DFT results

GGA-PBEsol gives W3TiC4 (space group Cmm2) a density of states within about 0.2 eV of the Fermi energy of 0.614 states/eV per atom.